Simulation summary

According to r2SCAN+D4 with independent particles and HSE06's gap, TiS3 in P21/m has a spread in the absorption edge across light polarizations of 0.34 eV.

According to r2SCAN+rVV10, Tl<sub>3</sub>InCl<sub>4</sub> in Pmmn has a cell volume per atom of 29 Å^3/atom.

At the r2SCAN+rVV10 level, Ag3IBr3Cl in C2/m shows a total magnetic moment per atom of 0.0 μB/atom.

At the DFT-PBE level, RaPt in Pm-3m shows a cell volume per atom of 31 Å^3/atom.